First-principles data

HISS predicts that ScGaN2 (Pmm2) (on the lattice of ScInN2) has a calculated smallest direct gap of 2.446 eV.